First-principles data

cubic BeSe in F-43m, sheared along [-1-12] on (111), cell otherwise free to relax by RPBE (remark: the same calculation in r2SCAN missed its lab check) => ideal shear strength (first maximum of the true stress) 12.7 GPa